Computed values

At the revTPSS level, AuCuBi2O2Se2 (space group P-4m2) shows a computed E_g (direct) of 0.345 eV.
According to B1WC, CuCdHgGaSe4 (space group I-4) has a computed electronic band gap of 0.74 eV.
At the DFT-PBEsol level, KCeRu2O6 (space group P4/mmm) shows a density of 6.729 g/cm^3, an average nearest-neighbor distance of 2.086 Å, a lattice constant a of 3.924 Å, a unit-cell parameter c of 7.648 Å and an average Ce-site bond length (12 nearest neighbors) of 2.619 Å.
At the DFT-PBEsol level, PdSn (space group Pnma) (+1.6% axial strain in the [010] direction) shows a computed electronic band gap of 0.00 eV. Experiment gives unstrained PdSn (B31, Pnma) a band gap of 0 eV (a metal, no gap).